Simulation summary

r2SCAN run on La₂RhSi₃ (P6/mmm, hexagonal) finished: resistivity ρ at 300 K = 43.0 μΩ-cm